Computed values

## In2Pt2Y [P-3m1]
r2SCAN meta-GGA results
atomic volume: 21.7 A^3/atom

## Mn2CuAc3O9 [P-3m1]
r2SCAN+U results
atomic volume: 12.2 A^3/atom

## AlGa5In [P4/mmm]
r2SCAN meta-GGA results
atomic volume: 19.5 A^3/atom

## AlCr4GeC2 [P-6m2]
r2SCAN meta-GGA results
atomic volume: 11.3 A^3/atom

## Al8Fe4Sc [I4/mmm]
r2SCAN meta-GGA results
atomic volume: 14.2 A^3/atom

## CrAg2Rb3F9 [P-3m1]
r2SCAN+U results
atomic volume: 16.1 A^3/atom

## ZnLaSbO [R-3m]
r2SCAN meta-GGA results
atomic volume: 22.1 A^3/atom

## Zr6MoBi2 [P-62m]
r2SCAN meta-GGA results
atomic volume: 22.9 A^3/atom

## Cs5AtBr4 [Immm]
r2SCAN+rVV10 results
atomic volume: 49.6 A^3/atom

## Au8PdCr2 [Immm]
r2SCAN meta-GGA results
atomic volume: 17.5 A^3/atom

## InAg5F8 [I-4]
r2SCAN meta-GGA results
atomic volume: 13.2 A^3/atom

## In5GaBi2 [Pbam]
r2SCAN+rVV10 results
atomic volume: 26.6 A^3/atom

## PuCoSrO5 [C2/c]
r2SCAN+U results
atomic volume: 15.2 A^3/atom

## Cu2Ge3Te4 [C2/m]
r2SCAN+rVV10 results
atomic volume: 24.1 A^3/atom

## Na3Pb2TcO6 [C2/m]
r2SCAN meta-GGA results
atomic volume: 14.1 A^3/atom

## Ca3B2N4 [Cmce]
r2SCAN meta-GGA results
atomic volume: 14.4 A^3/atom